Relaxed structures from a DFT study of vanadium (V, which isn't a vacancy) on Y's site in Y2O3 (Ia-3)

They can include metastable forms and reference structures, such as a clean host or a free molecule. Learned potentials proposed many of the starting structures, and made any amorphous part.

A periodic cell (O96VY63, charge +1, net moment 1 μB), relaxed in HSE06:
160
Lattice="0 -10.6089 -10.6089 -10.6089 10.6089 0 10.6089 0 -10.6089" pbc="T T T"
O 6.824 -6.709 -20.185
O 9.839 -9.343 -19.994
O 1.287 -0.865 -19.872
Y 7.615 -5.306 -18.574
Y -2.247 -0.049 -18.61
Y 5.292 -2.652 -18.224
Y 0.051 2.637 -18.23
O 9.245 -6.366 -17.425
O 3.925 -4.256 -17.402
O 1.388 1.04 -17.387
O 6.36 -6.792 -17.3
O 1.045 -3.796 -17.314
O -1.039 -1.499 -17.339
O -1.487 1.374 -17.056
O 6.793 -3.922 -16.966
O 3.8 -1.371 -16.972
Y 7.962 -7.619 -15.937
Y 5.308 -5.305 -15.916
Y 2.651 -2.999 -15.916
Y -2.656 -2.308 -15.923
Y 0.002 -0.005 -15.916
Y 2.661 2.302 -15.901
O 3.822 -6.687 -14.866
O -1.496 -3.931 -14.871
O 9.124 -3.91 -14.861
O 1.479 -1.38 -14.875
O -3.807 1.374 -14.877
O 4.257 -3.821 -14.532
O -4.267 -1.496 -14.539
O 6.355 -1.491 -14.527
O 1.037 1.482 -14.535
O -1.044 3.808 -14.544
O 3.903 -9.568 -14.398
O 6.693 -6.357 -14.434
O 1.377 -4.263 -14.421
O -1.386 -1.045 -14.444
O 3.93 1.044 -14.419
Y 5.307 -7.957 -13.609
Y -0.004 -2.656 -13.614
Y -2.306 -5.316 -13.264
Y 2.995 -5.319 -13.26
Y -3.005 -0.006 -13.265
Y 2.302 -0.002 -13.26
Y -2.304 5.291 -13.268
Y 7.626 -0.034 -13.247
Y -0.021 -7.991 -12.859
Y -5.327 -2.653 -12.91
Y 5.297 -2.66 -12.915
Y 0.001 2.648 -12.911
O 1.376 -6.406 -12.099
O -3.935 -4.259 -12.107
O 6.697 -4.258 -12.1
O -6.761 -1.039 -12.093
O 3.928 -1.038 -12.094
O -1.383 1.04 -12.101
O 1.38 4.259 -12.089
O 4.248 -6.812 -11.981
O -1.049 -3.832 -11.994
O 1.043 -1.494 -11.992
O -4.265 1.48 -11.991
O 6.416 1.494 -11.985
O 4.264 3.812 -11.986
O -1.032 6.782 -11.995
O 3.812 -3.93 -11.655
O -3.844 -1.383 -11.654
O 6.783 -1.387 -11.652
O 1.494 1.381 -11.651
O -1.486 3.924 -11.651
O -1.491 -6.735 -11.645
O 1.342 -9.312 -11.477
Y 2.634 -7.624 -10.578
Y -0.001 -5.3 -10.61
Y 5.305 -5.305 -10.61
Y -2.658 -3.001 -10.615
Y 2.653 -2.301 -10.609
Y -7.996 -2.242 -10.61
Y -5.308 0.007 -10.61
Y 0 0 -10.61
Y 5.309 -0.007 -10.609
Y 7.997 2.241 -10.608
Y -2.652 2.301 -10.61
Y 2.659 3.001 -10.604
Y 0.002 5.3 -10.609
Y -2.633 7.623 -10.642
O -1.341 9.312 -9.743
O 1.487 -3.924 -9.569
O -1.493 -1.381 -9.568
O -6.782 1.387 -9.567
O 3.845 1.382 -9.565
O -3.811 3.929 -9.564
O 1.492 6.734 -9.574
O 1.033 -6.782 -9.224
O -4.263 -3.813 -9.233
O -6.415 -1.495 -9.234
O 4.266 -1.48 -9.228
O -1.042 1.493 -9.227
O 1.05 3.832 -9.225
O -4.247 6.811 -9.238
O -1.379 -4.259 -9.13
O 1.384 -1.041 -9.118
O -3.927 1.038 -9.125
O 6.762 1.039 -9.126
O -6.696 4.257 -9.119
O 3.936 4.258 -9.112
O -1.375 6.406 -9.121
Y 0.022 7.99 -8.36
Y 0 -2.649 -8.308
Y -5.296 2.66 -8.304
Y 5.328 2.652 -8.309
Y 2.305 -5.291 -7.951
Y -7.626 0.033 -7.972
Y -2.3 0.002 -7.959
Y 3.006 0.005 -7.955
Y -2.994 5.318 -7.959
Y 2.307 5.316 -7.955
Y 0.005 2.656 -7.605
Y -5.306 7.956 -7.61
O -3.929 -1.045 -6.801
O 1.387 1.044 -6.775
O -1.376 4.263 -6.798
O -6.692 6.356 -6.785
O -3.902 9.567 -6.821
O 1.045 -3.808 -6.675
O -1.036 -1.483 -6.684
O -6.354 1.49 -6.692
O 4.268 1.495 -6.68
O -4.256 3.821 -6.687
O -9.123 3.91 -6.358
O -3.821 6.687 -6.353
O 3.808 -1.375 -6.342
O -1.478 1.379 -6.344
O 1.497 3.93 -6.348
Y 0.001 -5.305 -5.305
Y -2.66 -2.302 -5.319
Y -5.304 0 -5.305
Y -0.001 0.004 -5.303
Y 5.305 0 -5.305
Y 2.657 2.307 -5.296
Y -2.65 2.999 -5.304
Y -5.307 5.304 -5.303
Y 0 5.304 -5.305
Y -7.961 7.619 -5.283
O -6.792 3.922 -4.253
O 1.488 -1.375 -4.163
O -3.799 1.371 -4.247
O 1.04 1.499 -3.88
O -1.044 3.796 -3.906
O -6.359 6.792 -3.919
O -1.387 -1.041 -3.832
O -3.924 4.255 -3.817
O -9.244 6.365 -3.794
Y -0.05 -2.638 -2.989
Y -5.291 2.651 -2.995
Y 2.248 0.049 -2.609
Y -7.614 5.305 -2.645
O -1.286 0.863 -1.346
O -9.839 9.343 -1.224
O -6.823 6.708 -1.034
V 0 0 -0.002
Y -5.304 5.304 -0.001

A periodic cell (O96VY63, charge -1, net moment 3 μB), relaxed in HSE06:
160
Lattice="0 -10.6089 -10.6089 -10.6089 10.6089 0 10.6089 0 -10.6089" pbc="T T T"
O 6.799 -6.692 -20.175
O 9.579 -9.13 -19.839
O 1.38 -1.031 -19.74
Y 7.609 -5.312 -18.571
Y -2.26 -0.007 -18.615
Y 5.298 -2.647 -18.223
Y 0.003 2.628 -18.243
O 9.231 -6.353 -17.41
O 3.922 -4.261 -17.408
O 1.386 1.048 -17.389
O 6.349 -6.798 -17.297
O 1.044 -3.811 -17.301
O -1.032 -1.488 -17.295
O 6.79 -3.927 -16.963
O 3.809 -1.379 -16.962
O -1.48 1.38 -16.956
Y 7.962 -7.613 -15.921
Y 5.303 -5.307 -15.916
Y 2.648 -3.001 -15.921
Y -2.648 -2.295 -15.924
Y 0.001 0.003 -15.919
Y 2.655 2.306 -15.915
O 3.811 -6.687 -14.87
O -1.489 -3.923 -14.87
O 9.112 -3.928 -14.873
O 1.491 -1.382 -14.866
O -3.814 1.379 -14.869
O 4.256 -3.82 -14.536
O -4.26 -1.49 -14.532
O 6.347 -1.497 -14.538
O 1.047 1.49 -14.527
O -1.043 3.811 -14.535
O 3.918 -9.566 -14.42
O 6.683 -6.353 -14.429
O 1.38 -4.26 -14.424
O -1.38 -1.043 -14.424
O 3.926 1.043 -14.421
Y 5.298 -7.962 -13.61
Y -0.001 -2.653 -13.614
Y -2.294 -5.315 -13.258
Y 2.996 -5.312 -13.257
Y -3.004 -0.002 -13.263
Y 2.303 0 -13.262
Y -2.306 5.305 -13.264
Y 7.634 -0.002 -13.238
Y -0.006 -8.005 -12.87
Y 5.306 -2.655 -12.916
Y -5.315 -2.648 -12.904
Y 0.001 2.652 -12.912
O 1.381 -6.347 -12.09
O -3.922 -4.26 -12.099
O 6.681 -4.263 -12.107
O -6.685 -1.033 -12.097
O 3.918 -1.047 -12.1
O -1.379 1.041 -12.1
O 1.382 4.256 -12.1
O 4.257 -6.801 -11.988
O -1.042 -3.814 -11.991
O 1.042 -1.49 -11.989
O -4.256 1.49 -11.991
O 6.347 1.48 -11.99
O 4.26 3.814 -11.989
O -1.048 6.779 -11.995
O 3.812 -3.925 -11.653
O -3.813 -1.381 -11.652
O 6.78 -1.386 -11.658
O 1.49 1.38 -11.651
O -1.49 3.917 -11.656
O 1.479 -9.23 -11.64
O -1.487 -6.686 -11.642
Y 2.629 -7.634 -10.607
Y 0.004 -5.309 -10.609
Y 5.305 -5.305 -10.61
Y -2.653 -3.004 -10.612
Y -8.005 -2.261 -10.616
Y 2.653 -2.303 -10.609
Y -5.308 0 -10.606
Y 0.001 0 -10.61
Y 5.309 0 -10.613
Y -2.652 2.302 -10.61
Y 8.005 2.26 -10.603
Y 2.654 3.004 -10.607
Y -0.003 5.309 -10.61
Y -2.628 7.633 -10.612
O 1.491 -3.918 -9.563
O -1.489 -1.38 -9.569
O -6.779 1.386 -9.561
O 3.814 1.381 -9.567
O -3.811 3.925 -9.566
O 1.488 6.685 -9.577
O -1.478 9.23 -9.579
O 1.049 -6.78 -9.224
O -4.259 -3.815 -9.23
O -6.346 -1.481 -9.229
O 4.257 -1.491 -9.228
O -1.041 1.49 -9.23
O 1.043 3.814 -9.229
O -4.256 6.8 -9.231
O -1.381 -4.257 -9.119
O 1.381 -1.041 -9.119
O -3.917 1.046 -9.119
O 6.686 1.032 -9.122
O -6.68 4.263 -9.112
O 3.923 4.26 -9.12
O -1.38 6.346 -9.129
Y 0 -2.653 -8.307
Y 5.316 2.648 -8.315
Y -5.305 2.654 -8.303
Y 0.007 8.005 -8.349
Y 2.307 -5.306 -7.955
Y -7.633 0.002 -7.981
Y -2.302 0 -7.957
Y 3.005 0.002 -7.956
Y -2.995 5.312 -7.963
Y 2.295 5.315 -7.961
Y 0.002 2.653 -7.606
Y -5.297 7.961 -7.609
O -3.925 -1.044 -6.798
O 1.382 1.042 -6.796
O -1.379 4.259 -6.795
O -6.682 6.353 -6.79
O -3.917 9.565 -6.799
O 1.044 -3.812 -6.684
O -1.046 -1.491 -6.692
O -6.345 1.497 -6.682
O 4.261 1.489 -6.687
O -4.255 3.819 -6.683
O -1.49 1.381 -6.353
O 3.815 -1.379 -6.35
O -9.111 3.928 -6.347
O 1.49 3.923 -6.349
O -3.81 6.687 -6.35
Y 0.001 -5.305 -5.305
Y -2.654 -2.307 -5.304
Y -5.304 0 -5.305
Y 0 -0.004 -5.301
Y 5.305 0 -5.305
Y 2.649 2.294 -5.295
Y -2.647 3 -5.298
Y -5.302 5.306 -5.303
Y 0 5.304 -5.305
Y -7.961 7.613 -5.298
O 1.481 -1.381 -4.263
O -3.808 1.378 -4.257
O -6.789 3.926 -4.256
O 1.033 1.487 -3.924
O -1.043 3.81 -3.918
O -6.348 6.798 -3.922
O -1.385 -1.049 -3.83
O -3.921 4.26 -3.811
O -9.23 6.352 -3.809
Y -0.001 -2.629 -2.976
Y -5.297 2.647 -2.997
Y 2.261 0.006 -2.605
Y -7.608 5.311 -2.648
O -1.379 1.03 -1.479
O -9.578 9.13 -1.38
O -6.798 6.691 -1.044
V 0 0 -0.001
Y -5.304 5.304 -0.001
